Simulation summary

GaN (P63mc) with Cl on 1.39% of the N sites (6.1×10²⁰ cm⁻³), periodic array of neutral dopants, at the undoped r2SCAN lattice, no spin-orbit coupling | LAK on r2SCAN geometries (remark: not checked against measurements) | dopant scattering strength for electrons 0.65 eV from the band edge at scattering vector 0.40 Å⁻¹, as rms matrix element times cell volume 160 eV Å³